DFT results

r²SCAN predicts that Co1 Cu1 Ti1 Zn1 (space group F-43m, #216) has an elastic tensor component C12 of 127.2 GPa, an elastic tensor component C44 of 116.2 GPa, a maximum spin magnetic moment on a single atom of 1.566 Bohr magnetons, a Poisson's ratio (Hill) of 0.298, a longitudinal acoustic velocity (polycrystalline average) of 5.625 km/s and a transverse acoustic velocity vT in polycrystalline form of 3.018 km/s.